Simulation summary

We ran r2SCAN on amorphous Ta2O5–ZrO2–Al2O3–SiO2 (57.7 mol% Ta2O5, 29.3 mol% ZrO2, 4.9 mol% Al2O3, 8.1 mol% SiO2) (remark: a learned potential made the glass) and found that its dielectric constant κ (static) is 16.9.
We ran r2SCAN on amorphous TiO2–Nb2O5 (83 mol% TiO2, 17 mol% Nb2O5) (remark: a learned potential made the glass) and found that its dielectric constant κ (static) is 30.4.